First-principles data

| formula | system | functional | remark | result |
|---|---|---|---|---|
| α-cristobalite SiO$_2$(101) terminated by 4.9 non-geminal single silanol groups per nm² | reaction O-SiMe3* + WF6 → O-WF5* + SiMe3F (inhibitor's displacement; following O-H* + SiMe3(NMe2) → O-SiMe3* + HNMe2; the grafted Si is bonded to one O of the surface), 1.63 nm² simulation cell | HSE06-D3(BJ)//r2SCAN+rVV10 | not checked against measurements | adsorption energy before reaction (negative if bound) -0.45 eV; reaction energy (from the separated reactants to the separated products) -0.29 eV; reaction energy (from the separated reactants to the adsorbed products, before desorption) -0.84 eV; desorption energy of the gaseous product 0.54 eV |
| Si(110) with a single hydrogen atom chemisorbed on each first-layer silicon atom | etch step H2O2(g) → H2O (near the surface, with no covalent bond to it) + O (on the site's own Si and its neighbour Si), with the surface's Si-Si parted (the first reaction of H2O2 near the Si-Si back bond of (*Si)(*SiH)2Si(OH)), lateral cell size: 1.25 nm² | RPBE//r2SCAN+rVV10 | not checked against measurements | adsorption energy before reaction (negative if bound) -0.03 eV; reaction energy (from the separated reactants to the product) -4.34 eV |